Calculated properties

[r2SCAN] Y2Ir4AlSi3 in P-4m2: minimum iridium–silicon bond distance d_min = 2.36 Å, minimum iridium–aluminum bond distance d_min = 2.46 Å, minimum yttrium–iridium bond distance d_min = 3.11 Å
[r2SCAN+rVV10 shifted to the HSE06 gap] C8H4N16O2 in No. 14: index of refraction at 589 nm for light polarized 18° from the c-axis = 1.93, refractive index at 589 nm for light polarized along b = 1.93, refractive index n at 19° from [100] (λ = 589 nm) = 2.08
[r2SCAN+rVV10] TlLaSiSe4 in P21: ⟨V_Bader⟩(Tl) = 31.0 Å³, ⟨V_Bader⟩(La) = 22.0 Å³, ⟨V_Bader⟩(Si) = 7.8 Å³, ⟨V_Bader⟩(Se) = 34.4 Å³
[r2SCAN] Cu10MgO2(PO4)6 in P-1: cell volume per atom = 11.5 Å^3/atom
[r2SCAN] RhCaSi2 in No. 63: Fermi-level DOS projected onto Ca 3d orbitals (per eV per Ca atom) = 0.29, Fermi-level DOS projected onto Rh 4d orbitals (per eV per Rh atom) = 0.39, Fermi-level DOS projected onto Si 3p orbitals (per eV per Si atom) = 0.33
[r2SCAN + spin-orbit coupling] KInP2S7 in C2: valence-band spin splitting = 0.00 meV, conduction-band spin splitting Δc = 5 meV
[r2SCAN] Eu2Ir2GeC in Immm: net spin moment = 2.32 Bohr magnetons per atom
[r2SCAN] SnCrAuS3 in No. 63: n-type DOS effective mass = 4.8 m_0, CB effective density of states at 300 K = 2.6e+20 per cm³, energy distance to the next-lowest conduction band with the same spin orientation = 0.00 eV, effective mass (holes) = 1.4 m_0, valence-band density-of-states effective mass = 2.2 m_0, effective DOS Nv (T = 300 K) = 8e+19 per cm³